Formula; System; Functional; Remark; Al 2p CEBE (zero at EF, scale calibrated to one measured line) [eV]
orthorhombic Hf0.5Zr0.5O2 between TiN(111) electrodes; "added Al atom (bonded to 2 N at 1.98 to 2.29 Å, 2 Ti at 2.98 to 3.10 Å and 2 Zr at 2.99 to 3.12 Å; in the electrode's outer plane that the polarization points towards) at Al on Ti's site (in the electrode's outer plane that the polarization points towards) in a stack"; PBEsol ΔSCF on r2SCAN geometries; "atoms' shifts narrowly missed their lab check; one small model of the interface; includes a wider rearrangement of the stack; atoms move off their sites; the stack's own moments are left out; the oxide's binding energies are probably too high"; 73.51